ZrSi4C5 (R3m); PBE; density ρ: 3.761 g/cm^3; mean nearest-neighbour (NN) spacing: 1.925 Å; cell length a: 3.184 Å; lattice constant c: 39.78 Å; average Zr-site bond length (4 nearest neighbors): 2.130 Å